{"compound": "rhombohedral BiScSb2S6", "space_group": "R3m", "method": "r2SCAN+D3(BJ)", "hole effective mass (harmonic mean over directions) [m0]": 1.899}
{"compound": "rhombohedral Sc2CF2", "space_group": "R-3m", "method": "mBJ", "remark": "doubtful", "hole effective mass (harmonic mean over directions) [m0]": 1.516}
{"compound": "monoclinic Ga2Te2S", "space_group": "Cc", "method": "GAM", "hole effective mass (harmonic mean over directions) [m0]": 0.458}
{"compound": "HfTeH2", "space_group": "R3m", "method": "mBEEF", "hole effective mass (harmonic mean over directions) [m0]": 0.281}
{"compound": "monoclinic MgLa2GeO6", "space_group": "C2/m", "method": "r2SCAN meta-GGA", "remark": "doubtful", "hole effective mass (harmonic mean over directions) [m0]": 1.543}
{"compound": "AuBiOSe", "space_group": "P4/nmm", "method": "TASK", "hole effective mass (harmonic mean over directions) [m0]": 0.374}
{"compound": "tetragonal K2Cd2F4BrCl", "space_group": "I4mm", "method": "r2SCAN meta-GGA", "remark": "doubtful", "hole effective mass (harmonic mean over directions) [m0]": 2.590}
{"compound": "trigonal CsSrInBr6", "space_group": "P312", "method": "optB88-vdW", "remark": "doubtful: it relaxed to a cell whose proportions differ from the given one's by over 8%", "hole effective mass (harmonic mean over directions) [m0]": 4.618, "G_Hill [GPa]": 3.53, "modulus of elasticity (Hill average) [GPa]": 9.58, "elastic stiffness coefficient c11 [GPa]": 24.85, "elastic stiffness coefficient c12 [GPa]": 17.61}
{"compound": "SrMgBiH", "space_group": "P4/nmm", "method": "r2SCAN meta-GGA", "hole effective mass (harmonic mean over directions) [m0]": 0.279}
{"compound": "monoclinic ordered CsSnBr1.25Cl1.75", "space_group": "Pm", "method": "DFT (PBEsol)", "hole effective mass (harmonic mean over directions) [m0]": 2.039, "ω_max(Γ) of the simulation cell [cm-1]": 257.4}
{"compound": "orthorhombic K2InLiTeSe", "space_group": "I2_12_12_1", "method": "BEEF-vdW", "remark": "doubtful", "hole effective mass (harmonic mean over directions) [m0]": 3.469}
{"compound": "rhombohedral ordered AlP0.4As0.4Sb0.2", "space_group": "R3m", "method": "DFT-LDA", "hole effective mass (harmonic mean over directions) [m0]": 0.283}
{"compound": "NaLi3Zn2Ge2Se8", "space_group": "P1", "method": "DFT (PBEsol)", "hole effective mass (harmonic mean over directions) [m0]": 0.542, "G_Hill [GPa]": 13.31, "modulus of elasticity (Hill average) [GPa]": 35.44, "ω_max(Γ) of the simulation cell [cm-1]": 361.8, "isotropic Poisson ratio (VRH)": 0.331, "longitudinal wave speed c_L in a polycrystal [km s⁻¹]": 3.577}
{"compound": "tetragonal VSbO5", "space_group": "P4/nmm", "method": "vdW-DF2", "hole effective mass (harmonic mean over directions) [m0]": 1.746}
{"compound": "BaCaPBr", "space_group": "R3m", "method": "r2SCAN meta-GGA", "remark": "doubtful", "hole effective mass (harmonic mean over directions) [m0]": 0.980}
{"compound": "orthorhombic PbMg3SSe3", "space_group": "Pmm2", "method": "DFT (PBEsol)", "remark": "doubtful", "hole effective mass (harmonic mean over directions) [m0]": 0.559}
{"compound": "tetragonal Cs2ZnCl4 (dicesium zinc tetrachloride)", "space_group": "I4/mmm", "method": "DFT (PBEsol)", "hole effective mass (harmonic mean over directions) [m0]": 1.061, "G_Hill [GPa]": 8.13, "modulus of elasticity (Hill average) [GPa]": 21.37, "elastic stiffness coefficient c11 [GPa]": 33.71, "elastic stiffness coefficient c12 [GPa]": 9.74}
{"compound": "InGaAlP3", "space_group": "Imm2", "method": "DFT (PBEsol)", "hole effective mass (harmonic mean over directions) [m0]": 0.235, "G_Hill [GPa]": 41.99, "modulus of elasticity (Hill average) [GPa]": 107.0, "isotropic Poisson ratio (VRH)": 0.274, "H_V (empirical estimate) [GPa]": 6.340}
{"compound": "Li2TaBiO6", "space_group": "R3", "method": "MS1", "hole effective mass (harmonic mean over directions) [m0]": 2.378}
{"compound": "LiVCoAl", "space_group": "F-43m", "method": "DFT (PBEsol)", "remark": "doubtful: the gap is so narrow that the bands may be inverted", "hole effective mass (harmonic mean over directions) [m0]": 0.377}
{"compound": "monoclinic NbV3O10", "space_group": "Pm", "method": "DFT (PBEsol)", "hole effective mass (harmonic mean over directions) [m0]": 2.122}
{"compound": "orthorhombic CaInAlS4", "space_group": "Cmcm", "method": "DFT-LDA", "remark": "doubtful", "hole effective mass (harmonic mean over directions) [m0]": 1.368}
{"compound": "tetragonal RbAgSe", "space_group": "P4/nmm", "method": "DFT (PBEsol)", "remark": "doubtful", "hole effective mass (harmonic mean over directions) [m0]": 0.684}
{"compound": "CsAgF2", "space_group": "R-3m", "method": "DFT (PBEsol)", "remark": "doubtful", "hole effective mass (harmonic mean over directions) [m0]": 4.537}